Computed values

compound & symmetry & system & method & remark & result \\
\hline
gas-phase dissociative ionization e⁻ + SiF3(NMe2) → SiF2(NMe2)⁺ + F + 2 e⁻ & - & - & PBE0-D3(BJ)//ωB97X-D3(BJ) & not checked against measurements & thermodynamic energy threshold E$_{thr}$ at 0 K 13.90 eV \\
reduced-density amorphous InGaZnO$_4$ (ρ = 5.53 g cm⁻³) & - & O atom (bonded to 3 In and 1 Zn at 2.01 to 2.42 Å), non-defective cell, melt-quench realization 8 & r²SCAN with semicore states & such values missed their lab check; a learned potential made the glass & oxygen-17 quadrupolar coupling C_Q -2.03 MHz \\
non-crystalline In-Ga oxide of metal composition In:Ga = 1:2 & - & O atom (bonded to 1 In and 2 Ga; 3.22 Å from the defect) at an O vacancy (charge +2; the missing O was bonded to 4 Ga; nearest metals Ga at 2.1 Å, Ga at 2.1 Å, Ga at 2.1 Å, Ga at 2.2 Å and Ga at 3.3 Å) & LAK on r²SCAN geometries & such values missed their lab check; a learned potential made the glass & oxygen-17 quadrupolar coupling C_Q 4.30 MHz \\
Hf$_{0.5}$Zr$_{0.5}$O$_2$:Mn (Pca2₁, 3.12% cation-site substitution, 1.56% of O sites vacant for charge balance) & - & unstressed, disorder represented by a single Zr$_{16}$Hf$_{15}$MnO$_{63}$ quasirandom cell & r2SCAN & not checked against measurements & Hill-averaged bulk modulus 207 GPa; G$_H$ 105 GPa \\
amorphous 1:2:1 indium-gallium-zinc oxide & - & O atom (bonded to 1 In and 2 Ga; 3.18 Å from the defect) at interstitial H (charge -1; as a hydroxyl; nearest metals Zn at 2.3 Å, Zn at 2.4 Å, Ga at 2.5 Å, In at 2.7 Å and In at 3.0 Å) & r2SCAN & such values missed their lab check; a learned potential made the glass; metals trap two of the electrons, and in HSE06 such forms are almost never as stable as charge +1 & oxygen-17 quadrupolar coupling C_Q 5.26 MHz; quadrupolar asymmetry parameter η$_Q$ 0.48 \\
beta-silicon nitride & P6$_3$/m & Ti incorporated on the Si sublattice complexed with a H interstitial defect ($\mathrm{Ti_{Si}}$–$\mathrm{H_{i}}$), charge -2, spin 1/2, about Cs symmetry, nucleus: Ti with 1 H at 1.78 Å and 4 N at 1.93 to 2.07 Å, part of the defect and with the most spin & DD-PBE0 on HSE06 geometries & transition-metal guests' couplings missed their lab check; the orbital term is left out, and may be large & ⁴⁷Ti anisotropic hyperfine coupling b (A∥ = a + 2b) 15.5 MHz \\
wurtzite AlN with Mg on 4.17% of the cation sites and Ti on 4.17% of the cation sites & - & stress-free, one quasi-random Al44Mg2Ti2N48 cell & r²SCAN+rVV10 & not checked against measurements & lattice constant a 3.124 Å; c-axis lattice parameter 4.980 Å \\
second transition state in the aqueous cleavage of the Mo-O bond of MoO2(OH)-OMoO2OH (a cluster model of MoO3) by two HF & - & 3 further explicit waters, etchant at 1 mol/L, its parts already together, a path on which the metal first binds the new group; at this point: Mo-F forms and H transfer & B3LYP-D4/C-PCM & - & internuclear distance of the scissile Mo–O bond to the leaving group 1.928 Å; absolute value of the imaginary frequency 56 cm^-1; Mo-F distance (forming bond) 3.262 Å; angle between the incoming and leaving groups at the reaction center 85 ° \\
Si-terminated TiSi(210) (lattice constants b < c < a) with adsorbed SiClI$_3$ & - & - & detailed balance with unit sticking on RPBE//rev-vdW-DF2 & the same calculation in rev-vdW-DF2 missed its lab check on binding energies; an adsorbate has partly split; some starts fell apart, so it may be short-lived & log₁₀ of the desorption rate coefficient in s⁻¹ at 200 °C 8.8; log₁₀ of the desorption rate coefficient in s⁻¹ at 300 °C 10.1; log₁₀ of the desorption rate coefficient in s⁻¹ at 400 °C 11.0 \\
N-doped amorphous In-Zn-O (one N_O, In:Zn = 1:1) & - & O site, d(O–Zn) = 1.93, 1.95, 2.18 Å and d(O–In) = 2.05 Å in the defect-free cell & HISS & a learned potential made the glass; not checked against measurements, and a related check on crystals missed; one site in one model & reaction energy ΔE for V_O (charge 0) + ½N$_2$ → filled site (charge -1) with E$_F$ at the conduction band minimum (negative if favourable) 0.94 eV; reaction energy ΔE for V_O (charge +2) + ½N$_2$ → filled site (charge -1) with E$_F$ at the conduction band minimum (negative if favourable) 0.80 eV \\
OH⁻-mediated Si–N bond breaking in the Si(NH$_2$)$_3$-NHSiH$_3$ cluster model of silicon nitride in water & - & explicit solvation by 3 further H2O, 1 mol dm⁻³ etchant, by an associative mechanism & PBE0-D3(BJ)/SMD//B3LYP-D4 & this method missed its lab check; the change with temperature is unreliable; ωB97M-V's Si-N barriers are far below those from measured etch rates & log10(k$_{Eyring}$/s⁻¹) per bond at 80 °C with 1 mol/L etchant 1.3 \\
c-boron arsenide & - & Sb incorporated on the B sublattice ($\mathrm{Sb_{B}}$), charge 0, atom: As with 3 B at 2.04 Å, 1 Sb at 2.66 Å and 3 As at 2.83 Å, 2.7 Å from the defect & HSE06 ΔSCF on r²SCAN geometries & such values missed their lab check & As 3d core-electron binding energy shift (ΔCEBE) relative to the pristine lattice -1.15 eV \\
diamond (carbon) & - & substitutional Cu ($\mathrm{Cu_{C}}$), net magnetization 2 μB (q = +1), 3 μB (q = 0) & DD-r²SCAN & the spin is unsure; such values missed their lab check & photoluminescence linewidth at 0 K for recombination of a conduction-band electron with the defect in charge state +1 0.20 eV; emission bandwidth at 0 K for hole capture by a center of charge 0 0.21 eV \\
clean ruthenium (0001) surface & - & tricarbonyl(2,3-dimethylbutadiene)ruthenium adsorbed on a full inhibitor layer of bis(dimethylamino)dimethylsilane (bound by SiMe2(NMe2)2 → SiC6H17N2* + ½ H2; 1.9 per nm²), less one molecule per cell,, cell footprint 1.57 nm² & rev-vdW-DF2//r²SCAN+rVV10 & not checked against measurements & ΔE$_{ads}$ for the molecularly adsorbed state (negative = stable) -3.16 eV \\
gas-phase dissociation C6F5⁻ → C6F4⁻ (SMILES Fc1c#cc(F)c(F)c1F) + F & - & parent molecule: pentafluorophenyl radical & ωB97M-V//ωB97X-D3(BJ) & not checked against measurements & dissociation energy (T = 0 K) 4.99 eV \\
asymmetric tilt boundary between ($\bar{5}$ 9 $\bar{4}$) and ($\bar{1}$8 7 11) planes of two fcc Cu grains rotated by 56.4° about [111] & - & - & r2SCAN & a lower structure may exist; may depend on the cell's size & excess volume per unit area 0.18 Å; minimum Cu–Cu separation 2.32 Å \\